{"compound": "Sn3Ge3Se2Te4", "space_group": "P1", "system": "Ga_Ge center (site 3 of 3), substituted fraction x = 1/6", "method": "rVV10", "substitution energy [eV]": -0.1}
{"compound": "(010)-oriented Cd3Zn2Se2Te3 surface", "space_group": "Imm2", "system": "8.7 Å thick film", "method": "HISS", "electron affinity [eV]": 3.6}